First-principles data

DFT (r2SCAN) gives NbSc₂C₂ (space group R3̄m) an unscreened Drude plasma energy of 3.75 eV, a minimum Drude plasma frequency over polarization directions of 2.05 eV, an energy of the lowest plasmon mode of 16.03 eV, an opaque-surface solar absorptance α_sol of 51 %, a VLT (10 nm film) of 39 % and a hyperbolic bandwidth of 0.00 eV. DFT (r2SCAN) predicts that PdBa₂Si (space group Amm2) has an unscreened Drude plasma energy of 2.02 eV, a minimum Drude plasma frequency over polarization directions of 1.13 eV, an energy of the lowest plasmon mode of 8.45 eV, an opaque-surface solar absorptance α_sol of 56 %, a VLT (10 nm film) of 33 % and a hyperbolic bandwidth of 0.00 eV. DFT (r2SCAN) gives NbZrGe (space group Pnma) an unscreened Drude plasma energy of 3.00 eV, a minimum Drude plasma frequency over polarization directions of 2.50 eV, an energy of the lowest plasmon mode of 18.54 eV, an opaque-surface solar absorptance α_sol of 45 %, a VLT (10 nm film) of 23 % and a hyperbolic bandwidth of 0.00 eV. DFT (r2SCAN) predicts that Al₂Ni₃Ba (space group P6/mmm) has an unscreened Drude plasma energy of 4.37 eV, a minimum Drude plasma frequency over polarization directions of 2.62 eV, an energy of the lowest plasmon mode of 11.09 eV, a LSPR quality factor −ε′/ε″ (λ = 633 nm) of 0.79, an opaque-surface solar absorptance α_sol of 38 % and a VLT (10 nm film) of 45 %. DFT (r2SCAN) gives Ca2Au2Ga (space group Immm) an unscreened Drude plasma energy of 4.86 eV, a minimum Drude plasma frequency over polarization directions of 3.32 eV, an energy of the lowest plasmon mode of 11.20 eV, a LSPR quality factor −ε′/ε″ (λ = 633 nm) of 1.9, an opaque-surface solar absorptance α_sol of 28 % and a VLT (10 nm film) of 44 %. DFT (r2SCAN) gives Al₂MgSrGe₂ (space group P3̄m1) an unscreened Drude plasma energy of 5.76 eV, a minimum Drude plasma frequency over polarization directions of 2.51 eV, an energy of the lowest plasmon mode of 13.49 eV, an opaque-surface solar absorptance α_sol of 37 %, a VLT (10 nm film) of 18 % and a hyperbolic bandwidth of 0.08 eV. DFT (r2SCAN) gives In₉Mg₂Ca₃ (space group Immm) an unscreened Drude plasma energy of 4.40 eV, a minimum Drude plasma frequency over polarization directions of 4.13 eV, an energy of the lowest plasmon mode of 11.42 eV, a LSPR quality factor −ε′/ε″ (λ = 633 nm) of 0.10, an opaque-surface solar absorptance α_sol of 34 % and a VLT (10 nm film) of 14 %. DFT (r2SCAN) predicts that SrMg2PtAu (space group I4mm) has an unscreened Drude plasma energy of 5.45 eV, a minimum Drude plasma frequency over polarization directions of 4.97 eV, an energy of the lowest plasmon mode of 7.71 eV, a LSPR quality factor −ε′/ε″ (λ = 633 nm) of 0.61, an opaque-surface solar absorptance α_sol of 33 % and a VLT (10 nm film) of 39 %. DFT (r2SCAN) gives GaCuHfGe (space group P4/nmm) an unscreened Drude plasma energy of 5.62 eV, a minimum Drude plasma frequency over polarization directions of 5.26 eV, an energy of the lowest plasmon mode of 17.33 eV, a LSPR quality factor −ε′/ε″ (λ = 633 nm) of 0.27, an opaque-surface solar absorptance α_sol of 39 % and a VLT (10 nm film) of 34 %. r2SCAN+rVV10 predicts that PdSn4Se3 (space group Pm) has an unscreened Drude plasma energy of 3.49 eV, a minimum Drude plasma frequency over polarization directions of 0.76 eV, an energy of the lowest plasmon mode of 15.67 eV, an opaque-surface solar absorptance α_sol of 47 %, a VLT (10 nm film) of 18 % and a hyperbolic bandwidth of 0.33 eV. r2SCAN+rVV10 predicts that PdNTe (space group P2₁/c) has an unscreened Drude plasma energy of 2.87 eV, a minimum Drude plasma frequency over polarization directions of 0.09 eV, an energy of the lowest plasmon mode of 7.65 eV, a LSPR quality factor −ε′/ε″ (λ = 633 nm) of 0.63, an opaque-surface solar absorptance α_sol of 54 % and a VLT (10 nm film) of 54 %. DFT (r2SCAN) predicts that Ti4NiZn (space group P4/mmm) has an unscreened Drude plasma energy of 3.36 eV, a minimum Drude plasma frequency over polarization directions of 2.61 eV, an energy of the lowest plasmon mode of 16.10 eV, an opaque-surface solar absorptance α_sol of 41 %, a VLT (10 nm film) of 18 % and a hyperbolic bandwidth of 0.00 eV. DFT (r2SCAN) gives TiCu4ZnAl2 (space group I41/amd) an unscreened Drude plasma energy of 3.43 eV, a minimum Drude plasma frequency over polarization directions of 2.69 eV, an energy of the lowest plasmon mode of 15.31 eV, an opaque-surface solar absorptance α_sol of 41 %, a VLT (10 nm film) of 20 % and a hyperbolic bandwidth of 0.00 eV. DFT (r2SCAN) predicts that Sn₃Rh₉Y₃Si₂ (space group P6̄2m) has an unscreened Drude plasma energy of 2.42 eV, a minimum Drude plasma frequency over polarization directions of 1.37 eV, an energy of the lowest plasmon mode of 18.33 eV, an opaque-surface solar absorptance α_sol of 44 %, a VLT (10 nm film) of 26 % and a hyperbolic bandwidth of 0.00 eV. DFT (r2SCAN) gives Pd₅ScGe (space group P4/mmm) an unscreened Drude plasma energy of 3.88 eV, a minimum Drude plasma frequency over polarization directions of 3.72 eV, an interband absorption onset energy of 0.46 eV, an opaque-surface solar absorptance α_sol of 44 %, a VLT (10 nm film) of 14 % and a hyperbolic bandwidth of 0.00 eV. DFT (r2SCAN) gives PtIr₃Sr₂Ge₄ (space group P4̄m2) an unscreened Drude plasma energy of 3.66 eV, a minimum Drude plasma frequency over polarization directions of 2.04 eV, an energy of the lowest plasmon mode of 15.14 eV, a LSPR quality factor −ε′/ε″ (λ = 633 nm) of 0.57, an opaque-surface solar absorptance α_sol of 38 % and a VLT (10 nm film) of 35 %.